DFT results

Calculations on the band of the symmetric P-H stretch of PH2 bonded to Si (one mode per cell) at the reacting site after the step PH3(g) → PH2* + H* (at an adatom and the nearest rest atom (bare Si and bare Si)) on clean Si(111)-2×2 with adatoms (simulation cell of 1.5 nm²) with DFT-PBEsol (remark: the product may have lower forms) yield a mean length of the stretching bonds of 1.438 Å.

With rev-vdW-DF2, we obtain for the band of the symmetric C-H stretch of CH2 bonded to two C (mixed with the symmetric C-H stretch of CH2 bonded to C and Si; one mode per cell) at the reacting site after the step O-H* + Si(nPr)Cl3 → O-Si(nPr)Cl2* + HCl on amorphous SiO2 with a surface OH density of 4.1 nm⁻² (simulation cell of 1.5 nm²) (remark: one small patch, and a learned potential made the glass; the product may have lower forms) a mean length of the stretching bonds of 1.105 Å.